amorphous In-Ga-Zn-O (In:Ga:Zn = 5:1:6), O atom (bonded to 2 In and 2 Zn; 2.80 Å from the defect) at an O vacancy (charge +2; the missing O was bonded to 2 In and 2 Zn; nearest metals Zn at 2.3 Å, In at 2.4 Å, Zn at 2.5 Å, In at 2.6 Å and Zn at 3.0 Å) | r2SCAN meta-GGA (remark: not checked against measurements; a learned potential made the glass; without the cell's charged background, about 0.2 eV higher per unit of positive charge; with the core hole its sign may differ) | initial-state contribution to the O 1s binding energy shift from the average over O atoms in the defect-free film: 0.31 eV | O 1s BE shift (initial state only, same atom, defective minus pristine): 0.48 eV
a-InGaZnO4, O atom (bonded to 2 In, 1 Ga and 1 Zn; 3.99 Å from the defect) at an O vacancy holding one H (charge +1; as H on metal; the missing O was bonded to 2 Ga and 1 Zn; nearest metals Zn at 2.2 Å, Ga at 2.2 Å, Ga at 2.4 Å, Zn at 2.8 Å and Ga at 3.2 Å) | r2SCAN meta-GGA (remark: not checked against measurements; a learned potential made the glass; without the cell's charged background, about 0.2 eV higher per unit of positive charge; with the core hole its sign may differ) | initial-state contribution to the O 1s binding energy shift from the average over O atoms in the defect-free film: 0.13 eV | O 1s BE shift (initial state only, same atom, defective minus pristine): 0.08 eV
amorphous In-Ga-Zn-O (In:Ga:Zn = 1:1:2), O atom (bonded to 1 In and 3 Zn; 3.91 Å from the defect) at an O vacancy holding two H (charge +2; as one H on metal and a hydroxyl; the missing O was bonded to 2 In and 2 Zn; nearest metals In at 2.0 Å, Zn at 2.5 Å, In at 2.8 Å, Zn at 3.1 Å and Zn at 3.5 Å) | r2SCAN meta-GGA (remark: not checked against measurements; a learned potential made the glass; without the cell's charged background, about 0.2 eV higher per unit of positive charge; with the core hole its sign may differ) | initial-state contribution to the O 1s binding energy shift from the average over O atoms in the defect-free film: -0.01 eV | O 1s BE shift (initial state only, same atom, defective minus pristine): 0.04 eV
amorphous In-Zn oxide (In:Zn = 1:5), O atom (of a hydroxyl; neighbours Zn at 1.99 Å (which has 4 O), Zn at 2.04 Å (4 O), Zn at 2.10 Å (5 O); H at 0.966 Å; 0.97 Å from the defect) at interstitial H (charge +1; as a hydroxyl; nearest metals Zn at 2.3 Å, Zn at 2.4 Å, Zn at 2.4 Å, Zn at 2.5 Å and Zn at 2.9 Å) | r2SCAN meta-GGA (remark: not checked against measurements; a learned potential made the glass; includes a lasting rearrangement of the glass; without the cell's charged background, about 0.2 eV higher per unit of positive charge; with the core hole its sign may differ) | initial-state contribution to the O 1s binding energy shift from the average over O atoms in the defect-free film: 0.78 eV | O 1s BE shift (initial state only, same atom, defective minus pristine): 1.00 eV
amorphous In-Ga-Zn-O (In:Ga:Zn = 4:2:3), O atom (bonded to 3 In and 1 Zn; 3.17 Å from the defect) at interstitial H (charge +1; as a hydroxyl; nearest metals Zn at 2.4 Å, In at 2.5 Å, Zn at 2.5 Å, In at 2.6 Å and In at 2.6 Å) | r2SCAN meta-GGA (remark: not checked against measurements; a learned potential made the glass; without the cell's charged background, about 0.2 eV higher per unit of positive charge; with the core hole its sign may differ) | initial-state contribution to the O 1s binding energy shift from the average over O atoms in the defect-free film: -0.27 eV | O 1s BE shift (initial state only, same atom, defective minus pristine): 0.12 eV
amorphous In-Ga oxide (In:Ga = 3:1), O atom (bonded to 1 In and 2 Ga; to 2 In and 2 Ga without the defect; 3.65 Å from the defect) at interstitial H (charge -1; as a hydroxyl; nearest metals In at 2.6 Å, In at 2.6 Å, In at 2.7 Å, Ga at 2.8 Å and Ga at 2.9 Å) | r2SCAN meta-GGA (remark: not checked against measurements; a learned potential made the glass; it may ionize in a larger cell; metals trap two of the electrons, and in HSE06 such forms are almost never as stable as charge +1; without the cell's charged background, about 0.2 eV higher per unit of positive charge; with the core hole its sign may differ) | initial-state contribution to the O 1s binding energy shift from the average over O atoms in the defect-free film: 0.48 eV | O 1s BE shift (initial state only, same atom, defective minus pristine): 0.07 eV
amorphous In-Ga-Zn oxide (In:Ga:Zn = 2:1:2), O atom (bonded to 2 In and 1 Zn; 3.35 Å from the defect) at interstitial H (charge -1; as H on metal; nearest metals Zn at 1.7 Å, Zn at 1.7 Å, In at 2.7 Å, In at 3.2 Å and Zn at 3.4 Å) | r2SCAN meta-GGA (remark: not checked against measurements; a learned potential made the glass; usually not the lowest form at this charge; without the cell's charged background, about 0.2 eV higher per unit of positive charge; with the core hole its sign may differ) | initial-state contribution to the O 1s binding energy shift from the average over O atoms in the defect-free film: -0.59 eV | O 1s BE shift (initial state only, same atom, defective minus pristine): -0.36 eV
amorphous In-Ga-Zn oxide (In:Ga:Zn = 1:3:2), O atom (bonded to 1 In and 2 Ga; 3.01 Å from the defect) at an O vacancy holding one H (charge +1; as H on metal; the missing O was bonded to 2 Ga and 1 Zn; nearest metals Ga at 1.7 Å, Zn at 1.9 Å, Ga at 2.1 Å, Ga at 2.9 Å and In at 3.5 Å) | r2SCAN meta-GGA (remark: not checked against measurements; a learned potential made the glass; without the cell's charged background, about 0.2 eV higher per unit of positive charge; with the core hole its sign may differ) | initial-state contribution to the O 1s binding energy shift from the average over O atoms in the defect-free film: 0.02 eV | O 1s BE shift (initial state only, same atom, defective minus pristine): -0.13 eV
amorphous In-Ga-Zn oxide (In:Ga:Zn = 5:1:3), O atom (bonded to 2 In and 2 Zn; 2.39 Å from the defect) at interstitial H (charge -1; as H on metal; nearest metals In at 1.8 Å, In at 2.1 Å, Zn at 2.3 Å, In at 3.2 Å and In at 3.3 Å) | r2SCAN meta-GGA (remark: not checked against measurements; a learned potential made the glass; usually not the lowest form at this charge; includes a lasting rearrangement of the glass; without the cell's charged background, about 0.2 eV higher per unit of positive charge; with the core hole its sign may differ) | initial-state contribution to the O 1s binding energy shift from the average over O atoms in the defect-free film: 0.06 eV | O 1s BE shift (initial state only, same atom, defective minus pristine): -0.06 eV
In-Zn-O in the amorphous phase (In:Zn at. ratio 1:3), O atom (bonded to 4 Zn; 3.00 Å from the defect) at interstitial H (charge -1; as H on metal; nearest metals Zn at 1.7 Å, Zn at 1.7 Å, Zn at 2.6 Å, In at 3.0 Å and Zn at 3.1 Å) | r2SCAN meta-GGA (remark: not checked against measurements; a learned potential made the glass; usually not the lowest form at this charge; includes a lasting rearrangement of the glass; without the cell's charged background, about 0.2 eV higher per unit of positive charge; with the core hole its sign may differ) | initial-state contribution to the O 1s binding energy shift from the average over O atoms in the defect-free film: -0.16 eV | O 1s BE shift (initial state only, same atom, defective minus pristine): 0.26 eV
a-Ga2O3, O atom (bonded to 3 Ga; 2.93 Å from the defect) at an O vacancy (charge +2; the missing O was bonded to 3 Ga; nearest metals Ga at 2.0 Å, Ga at 2.1 Å, Ga at 2.7 Å, Ga at 3.0 Å and Ga at 3.0 Å) | r2SCAN meta-GGA (remark: not checked against measurements; a learned potential made the glass; without the cell's charged background, about 0.2 eV higher per unit of positive charge; with the core hole its sign may differ) | initial-state contribution to the O 1s binding energy shift from the average over O atoms in the defect-free film: 0.42 eV | O 1s BE shift (initial state only, same atom, defective minus pristine): 0.32 eV
In-Zn-O in the amorphous phase (In:Zn at. ratio 5:1), O atom (bonded to 4 In; 3.03 Å from the defect) (the lower in shift of 2 such) at an O vacancy holding one H (charge +1; as H on metal; the missing O was bonded to 3 In and 1 Zn; nearest metals In at 2.0 Å, Zn at 2.5 Å, In at 2.6 Å, In at 2.8 Å and In at 3.0 Å) | r2SCAN meta-GGA (remark: not checked against measurements; a learned potential made the glass; without the cell's charged background, about 0.2 eV higher per unit of positive charge; with the core hole its sign may differ) | initial-state contribution to the O 1s binding energy shift from the average over O atoms in the defect-free film: 0.07 eV | O 1s BE shift (initial state only, same atom, defective minus pristine): 0.18 eV